We ran HSE06 hybrid DFT on Mo3Zn3N (Fd-3m) and found that its computed band gap is 0.00 eV.
We ran r2SCAN meta-GGA on TaTi2Se4 (C2/m) and found that its density is 7.11 g/cm3, its formation energy with respect to competing phases is 120 meV per atom, its cohesive energy per atom is 5.01 eV per atom and its D(EF) is 0.42 per eV per atom.
When Ca2RhIrO6 (P21/c) is calculated with r2SCAN meta-GGA, the total magnetic moment per atom is 0.20 μB per atom.
We ran r2SCAN+rVV10 on C2ONSF (102) (Pca2_1) and found that its specific surface energy is 0.14 J/m².
We ran HSE06 hybrid DFT on Ti7GeV16O56 (R-3) and found that its computed SOC-corrected band gap is 3.49 eV.
When Bi2ZnCa (I4/mmm) is calculated with r2SCAN meta-GGA, the total magnetic moment per atom is 0.00 μB per atom.
We ran r2SCAN meta-GGA on Zr4HfN6 (C2/m) and found that its shear modulus of elasticity is 150 GPa and its elastic modulus (E) is 368 GPa.
When Ti7RuS24 (Cm) is calculated with r2SCAN+rVV10, the enthalpy of formation is -1.03 eV per atom.
When dirubidium tungstate (C2/m) is calculated with G0W0 from r2SCAN, the computed QP gap at the G0W0 level is 7.40 eV.
When orthorhombic bismuth iron oxide is calculated with HSE06 hybrid DFT, the enthalpy of formation is -1.39 eV per atom.
We ran r2SCAN meta-GGA on AlIrLi2 (111) (F-43m) and found that its specific surface energy is 1.05 J/m².
When B at an interstitial site (B_i) in eta-carbide Al2NiTi3C is calculated with r2SCAN meta-GGA, the binding energy of an extra boron atom to the host lattice is 0.52 eV, the change in cell volume induced by one extra boron atom is 3.5 Å³ and the Δμ_tot of the cell upon incorporation of a single B atom is 0.00 Bohr magnetons.
We ran r2SCAN meta-GGA on chalcopyrite NaPN2 (I-42d) and found that its bulk modulus is 143 GPa.
We ran r2SCAN meta-GGA on YAu2Al3 (C2/m) and found that its V/N is 18.9 Å³/atom.
We ran r2SCAN meta-GGA on Sc9Sb5O5 (001) (P4/n) and found that its r2SCAN-calculated energy of nondissociative adsorption of H2 is -0.17 eV.
We ran r2SCAN+rVV10 on CuAu-ordered Ga2SbAs and found that its crystal elongation from the Wulff construction is 1, its flatness of the equilibrium crystal shape is 1, its proportion of the equilibrium particle surface occupied by the dominant facet type is 59 %, its mean surface energy of the equilibrium morphology is 0.73 J/m², its formation energy of a 5 nm nanoparticle is -0.139 eV per atom and its Wulff shape sphericity Ψ is 0.93.